PBE+D3(BJ) gives trigonal Bi3SeTe2 (No. 156) ((0001) biaxial strain, ε = -0.8%) a perpendicular strain ε_⊥ along the (0001) normal of 0.897 %. PBEsol predicts that ZrHf2C2Si (P3m1) (-2.4% biaxial strain in the (0001) plane) has a perpendicular strain ε_⊥ along the (0001) normal of 1.803 %. PBE gives rhombohedral C8Si7Sn (No. 160) ((0001) biaxial strain, ε = +3%) a perpendicular strain ε_⊥ along the (0001) normal of -0.615 %. PBEsol gives rhombohedral CdMgO6Sn2 (No. 146) ((0001) biaxial strain, ε = +1%) a perpendicular strain ε_⊥ along the (0001) normal of -0.883 %. PBE+D3(BJ) predicts that Janus SSeSn ((0001) biaxial strain, ε = +0.8%) has a perpendicular strain ε_⊥ along the (0001) normal of -0.822 %. PBEsol gives hexagonal Al6BaHfNi4 (No. 191) ((0001) biaxial strain, ε = +2.4%) a perpendicular strain ε_⊥ along the (0001) normal of -1.973 %. PBEsol predicts that hexagonal SnTi2 (No. 194) ((0001) biaxial strain, ε = -1%) has a perpendicular strain ε_⊥ along the (0001) normal of 0.354 %. PBE predicts that gray antimony (Sb) ((0001) biaxial strain, ε = -1%) has a perpendicular strain ε_⊥ along the (0001) normal of 1.229 %. PBEsol gives rhombohedral Pb4S3Se (No. 166) ((0001) biaxial strain, ε = -1.5%) a perpendicular strain ε_⊥ along the (0001) normal of 1.619 %. PBEsol predicts that rhombohedral Ge3Sn (No. 160) ((0001) biaxial strain, ε = -1%) has a perpendicular strain ε_⊥ along the (0001) normal of 0.470 %. PBEsol gives klockmannite CuSe (P63/mmc) (+1.6% biaxial strain in the (0001) plane) a perpendicular strain ε_⊥ along the (0001) normal of -0.672 %. PBE predicts that phenacite-type Ge3N4 ((0001) biaxial strain, ε = +1%) has a perpendicular strain ε_⊥ along the (0001) normal of -0.438 %. PBE gives rhombohedral Ga2InO6Sc (No. 146) ((0001) biaxial strain, ε = +1.5%) a perpendicular strain ε_⊥ along the (0001) normal of -1.198 %. r2SCAN+D3(BJ) predicts that 2H-SSeW ((0001) biaxial strain, ε = -1%) has a perpendicular strain ε_⊥ along the (0001) normal of 0.408 %. r2SCAN gives hexagonal NTa (No. 194) ((0001) biaxial strain, ε = -4.5%) a perpendicular strain ε_⊥ along the (0001) normal of 1.683 %. PBE predicts that wurtzite CdS ((0001) biaxial strain, ε = -1.5%) has a perpendicular strain ε_⊥ along the (0001) normal of 1.289 %.